Computed values

monoclinic HfO2 [P21/c], Si on Hf's site next to a vacancy of O, charge +1, spin 1/2, on the O site with 3 Hf at a mean 2.08 Å, about C1 symmetry, nucleus: Hf with 6 O at 2.02 to 2.24 Å, with the most spin by PBEsol on HSE06 geometries (remark: hardly checked against measurements for such a metal; this charge is never the stable one; the orbital term is left out, and may be large; the isotropic part lacks core polarization) -> isotropic hyperfine coupling constant of ¹⁷⁷Hf 256 MHz, ¹⁷⁷Hf anisotropic hyperfine parameter b (A∥ = a + 2b) 15.3 MHz